DFT results

LiInGe2O6 (space group R3) by r2SCAN+rVV10 => E_f -1.89 eV per atom
BaAg2Ge2 (space group I4/mmm) by r2SCAN => E_f -0.36 eV per atom
ZrCuSi2 (space group P4/nmm) by PET-OMat-S (machine-learned potential) => E_f -0.52 eV per atom
Y2InCu3 (space group P4mm) by mBEEF (remark: doubtful: it includes the strain energy of another functional's geometry) => E_f -0.24 eV per atom
AgAlSiTe4 (space group I-4) by PBEsol => E_f -0.19 eV per atom
CaBi2O4 (space group C2/m) by LAK (remark: doubtful: it includes the strain energy of another functional's geometry) => E_f -1.88 eV per atom
Sn2TiSe6 (space group R-3) by r2SCAN+D3(BJ) => E_f -0.66 eV per atom
TiAlGe (space group P-62m) by HSE06 (remark: doubtful: it includes the strain energy of another functional's geometry) => E_f -0.34 eV per atom
CoPtSi4 (space group P4/mmm) by LAK => E_f -0.28 eV per atom
AlAsSiSe (space group P3m1) by SCAN+rVV10 => E_f -0.45 eV per atom
ZrCo2P2 (space group I4/mmm) by MACE-MPA-0 (machine-learned potential) => E_f -0.91 eV per atom
In4AlGaN4Sb2 (space group P1) by r2SCAN+SOC (remark: doubtful: it includes the strain energy of another functional's geometry) => E_f -0.14 eV per atom
Sc2Au2C (space group R-3m) by vdW-DF-cx (remark: doubtful: it includes the strain energy of another functional's geometry) => E_f -0.57 eV per atom
TiHf4AlC2 (space group P-6m2) by MACE-MPA-0 (machine-learned potential) => E_f -0.60 eV per atom
AlBAsSb (space group Pmm2) by SCAN => E_f 0.12 eV per atom
BaMg2H6 (space group P4/mmm) by r2SCAN => E_f -0.40 eV per atom